compound; space group; method; remark; photon energy hν at the 1 per micron onset of direct absorption [eV]; computed absorption threshold measured from the band-gap energy [eV]; photon energy hν at the 10 per micron onset of direct absorption [eV]; direct optical absorption coefficient α at λ = 589 nm [per μm]; ideal solar cell efficiency η (thickness L = 0.5 μm, direct absorption) [%]
Li3NdSe3; R-3; r2SCAN shifted to the HSE06 gap; 4f levels left out; 3.57; 0.37; 3.70; 0.00; 0.9
C15H14FNO4; No. 7; r2SCAN+rVV10 shifted to the HSE06 gap; -; 5.20; 0.10; 5.56; 0.00; 0.0
C7H8BrCuNO; P-1; r2SCAN+rVV10 shifted to the HSE06 gap; -; 3.52; 0.01; 3.55; 0.00; 0.7
NaPuAs2O7; No. 1; r2SCAN shifted to the HSE06 gap; -; 3.57; 0.07; 4.63; 0.00; 0.9
RbSbP2S6; No. 4; r2SCAN+rVV10 shifted to the HSE06 gap; -; 3.33; 0.20; 3.54; 0.00; 2.1
C4H2N2O4; No. 19; r2SCAN+rVV10 shifted to the HSE06 gap; -; 3.34; 0.15; 4.39; 0.00; 1.9
CaCrP2O7; No. 14; r2SCAN+U shifted to the HSE06 gap; -; 3.96; 0.04; 7.67; 0.00; 0.0
gibbsite Al(OH)3; No. 14; r2SCAN+rVV10 shifted to the HSE06 gap; -; 7.33; 0.13; 8.08; 0.00; 0.0
vanadium oxide (V2O5); No. 14; r2SCAN+rVV10 shifted to the HSE06 gap; -; 3.24; 0.12; 3.46; 0.00; 2.5
CsH2PO2; Pnma; r2SCAN shifted to the HSE06 gap; -; 6.95; 0.20; 7.35; 0.00; 0.0
rubidium bismuth bromide (RbBi2Br7); No. 2; r2SCAN shifted to the HSE06 gap + SOC; -; 2.94; 0.03; 2.95; 0.00; 5.3
RbKZrF6; P-31c; r2SCAN shifted to the HSE06 gap; -; 9.23; 0.18; 9.52; 0.00; 0.0
FrEuMo2O8; P-3m1; r2SCAN+U shifted to the HSE06 gap; -; 3.83; 0.03; 7.64; 0.00; 0.2
chromium oxide (Cr2O3); No. 60; r2SCAN+U shifted to the HSE06 gap; -; 4.54; 0.04; 4.71; 0.00; 0.0
In4Br7; C2/c; r2SCAN+rVV10 shifted to the HSE06 gap; -; 2.94; 0.11; 3.81; 0.00; 5.0
Cs2Cu3CoF10; P-1; r2SCAN+U shifted to the HSE06 gap; -; 4.30; 1.10; 4.51; 0.00; 0.0
potassium sodium rhodium hydride (KNa2RhH6); No. 164; r2SCAN shifted to the HSE06 gap; -; 4.04; 0.16; 5.00; 0.00; 0.0
SrHAsO4·H2O; No. 61; r2SCAN shifted to the HSE06 gap; -; 6.47; 0.31; 7.14; 0.00; 0.0
Ca2SiO3Cl2; No. 87; r2SCAN shifted to the HSE06 gap; -; 6.98; 0.29; 7.45; 0.00; 0.0
MgZnNI; Pnma; r2SCAN shifted to the HSE06 gap; -; 3.89; 0.27; 4.68; 0.00; 0.2
Li2CuTaSe4; P-42m; r2SCAN+rVV10 shifted to the HSE06 gap; -; 3.20; 0.43; 3.64; 0.00; 2.3
LiCm(CO3)2; C2/c; r2SCAN shifted to the HSE06 gap; -; 6.80; 0.59; 7.14; 0.00; 0.0
indium chloride (In5Cl9); No. 167; r2SCAN+rVV10 shifted to the HSE06 gap; -; 3.95; 0.27; 4.37; 0.00; 0.1
RbIF6; No. 148; r2SCAN shifted to the HSE06 gap + SOC; -; 4.84; 0.03; 4.84; 0.00; 0.0
cadmium tin bromide (Cd2SnBr6); No. 12; r2SCAN+rVV10 shifted to the HSE06 gap; -; 3.55; 0.52; 4.03; 0.00; 0.9
K2LiPuBr6; P21/c; r2SCAN+rVV10 shifted to the HSE06 gap; -; 3.79; 0.36; 5.89; 0.00; 0.3
Rb2LiAl3H12; R-3m; r2SCAN shifted to the HSE06 gap; -; 4.98; 0.79; 5.19; 0.00; 0.0
Ac(SO4)F; No. 12; r2SCAN shifted to the HSE06 gap; -; 8.34; 0.81; 8.60; 0.00; 0.0
cesium lanthanum cerium selenide (Cs3La2CeSe6); No. 12; r2SCAN+rVV10 shifted to the HSE06 gap; -; 3.25; 0.37; 4.98; 0.00; 1.0
RbCo2RhCl8; R-3; r2SCAN+U+rVV10 shifted to the HSE06 gap; -; 3.02; 0.02; 3.25; 0.00; 4.3
CsRb2I2Br; No. 139; r2SCAN+rVV10 shifted to the HSE06 gap; -; 4.96; 0.04; 5.75; 0.00; 0.0
ordered Mg0.5Zn0.5Se0.5S0.5; No. 160; r2SCAN shifted to the HSE06 gap; -; 3.06; 0.03; 4.02; 0.00; 3.8